1. dilute Pb in Cu (380 °C, +0.2 GPa): LDA (remark: positive pressure is hydrostatic tension) binding energy of the vacancy–solute complex 0.650 eV, attempt frequency ν$_{0}$ 2.23 THz, diffusion activation energy Q$_{solute}$ 1.55 eV, solute diffusion coefficient as log₁₀ D (D in cm²/s) -14.02
2. BaSeS (0 0 1) [C2/m, No. 12]: r²SCAN+rVV10 γ$_{surf}$ 0.20 J m⁻²